| crystal | symmetry | method | result |
|---|---|---|---|
| BaIrAuSb2 | P4/nmm | r2SCAN+rVV10 | unscreened plasma energy of free electrons 4.62 eV; least unscreened plasma energy over polarisations 3.54 eV; lowest plasmon 12.30 eV; sunlight absorbed by an opaque piece 47 %; daylight through a 10 nm film 38 %; width of hyperbolic range 0.00 eV |
| YScIn2 | Pmmm | r2SCAN meta-GGA | elastic constant (C44) 56.3 GPa; elastic constant (C55) 46.1 GPa; elastic constant (C66) 52.7 GPa |
| VRhPt4 | Cmc21 | r2SCAN meta-GGA | resistivity times mean free path along worst axis 14.6 ×10⁻¹⁶ Ω m²; spin polarisation of current -2 % |
| Rb2PoI6 | I4/m | r2SCAN+rVV10 | volume 43.7 Å³ per atom |
| Cs2PaBr5Cl | I4mm | r2SCAN+rVV10 | distance to the next valence band of its spin 2.39 eV; distance to the valence top of the other spin 2.41 eV |
| Ca2AlVO5 | Cm | r2SCAN+U shifted to the HSE06 gap | refractive index at long wavelengths 1.95; electronic permittivity 3.81; refractive index at 589 nm 2.08; birefringence at long wavelengths 0.319; birefringence at 589 nm 0.574; onset of direct absorption at 1 per μm 2.78 eV |
| Yb3Co | Pnma | r2SCAN meta-GGA | volume 25.9 Å³ per atom |
| SrAg2Au3 | P6/mmm | r2SCAN meta-GGA | field gradient Vzz (Sr) 3.05 ×10²¹ V/m²; field gradient's asymmetry (Sr) 0.00; quadrupole coupling size (Sr) 22.5 MHz; highest NQR line (Sr) 3.75 MHz; field gradient Vzz (Ag) -11.4 ×10²¹ V/m²; field gradient's asymmetry (Ag) 0.00 |